Calculated properties

C11b MoGe2
functional: DFT-PBE
D(E) averaged from about 0.2 eV below to about 0.2 eV above EF: 0.252 states/eV per atom
⟨vF⟩: 3.858 10⁵ m/s

YbSi [Cmcm], +3% biaxial strain in the (100) plane
functional: DFT-r2SCAN
D(E) averaged from about 0.2 eV below to about 0.2 eV above EF: 0.317 states/eV per atom
strain energy Es: 15.58 meV/atom
avg. in-plane stress (+ = tension): 3.471 GPa

HfTa3Si4 [Pmm2]
functional: optB88-vdW
D(E) averaged from about 0.2 eV below to about 0.2 eV above EF: 0.445 states/eV per atom

ZrCo2Sn [Fm-3m], on the lattice of TiCo2Sn
functional: LDA (VWN)
remark: doubtful: the smearing may have much effect on the result
D(E) averaged from about 0.2 eV below to about 0.2 eV above EF: 1.008 states/eV per atom
⟨vF⟩: 2.141 10⁵ m/s
spin polarization ratio near the Fermi energy: -22.13 %
largest local spin magnetic moment μ_spin: 0.580 Bohr magnetons